{"compound": "(11-20)-oriented YKS2 surface", "space_group": "#166", "system": "film 4.1 angstroms in thickness", "method": "revPBE", "CBM depth below vacuum [eV]": 2.1}
{"compound": "Al2NP", "space_group": "P3m1", "system": "(11-20) surface, 6.9 Å film", "method": "HSE06 hybrid DFT", "CBM depth below vacuum [eV]": 3.3}
{"compound": "CdCl2", "space_group": "#166", "system": "2D slab, 1L nanosheet", "method": "PBE+D3(BJ)", "CBM depth below vacuum [eV]": 4.0}
{"compound": "(11-20)-oriented SnSi2Ge3 surface", "space_group": "#156", "system": "6.0 Å thick hydrogen-passivated film", "method": "DFT-LDA", "CBM depth below vacuum [eV]": 3.4}
{"compound": "(001)-oriented TiZrO4 surface", "space_group": "#13", "system": "film 5.1 angstroms in thickness", "method": "DFT (PBEsol)", "CBM depth below vacuum [eV]": 3.3}
{"compound": "berndtite (SnS2)", "space_group": "#164", "system": "2D slab, 2 monolayers", "method": "PBE+D3(BJ)", "CBM depth below vacuum [eV]": 5.2, "expt.": "SnS2 (P-3m1): electron affinity 4.24 eV"}
{"compound": "(11-20)-oriented HgCdAsI surface", "space_group": "#160", "system": "film 9.2 angstroms in thickness", "method": "DFT (PBEsol)", "CBM depth below vacuum [eV]": 4.0}
{"compound": "Ga2NAs", "space_group": "R3m", "system": "(11-20) surface, 3.6 Å film", "method": "DFT (PBE)", "CBM depth below vacuum [eV]": 3.5}
{"compound": "(100)-oriented AlGa2As3 surface", "space_group": "#44", "system": "film 4.0 angstroms in thickness", "method": "DFT (PBEsol)", "CBM depth below vacuum [eV]": 3.8}
{"compound": "(001)-oriented monoclinic HfO2 surface", "space_group": "#14", "system": "film 7.9 angstroms in thickness", "method": "DFT (PBE)", "CBM depth below vacuum [eV]": 2.9, "expt.": "HfO2 (phase not stated): electron affinity 2.7 eV"}
{"compound": "alpha-quartz GeO2", "space_group": "P3221", "system": "(0001) surface, 9.6 Å film", "method": "DFT-LDA", "CBM depth below vacuum [eV]": 5.3}
{"compound": "byströmite (MgSb2O6)", "system": "(100) facet, film 4.7 angstroms in thickness", "method": "PBE0@PBE", "CBM depth below vacuum [eV]": 5.6}
{"compound": "(111)-oriented vacancy-ordered double perovskite SnCs2Br6 surface", "system": "film 18.7 angstroms in thickness", "method": "vdW-DF-cx", "CBM depth below vacuum [eV]": 4.6}
{"compound": "(010)-oriented GaIn2As2Sb surface", "space_group": "#44", "system": "film 19.3 angstroms in thickness", "method": "r2SCAN meta-GGA", "CBM depth below vacuum [eV]": 4.1}
{"compound": "ZnMgCl4", "space_group": "#12", "system": "2D slab, 2 monolayers", "method": "DFT-LDA", "CBM depth below vacuum [eV]": 3.3}
{"compound": "BiTeCl", "space_group": "#186", "system": "2D slab, 3 monolayers", "method": "PBE+D3", "remark": "doubtful", "CBM depth below vacuum [eV]": 4.1}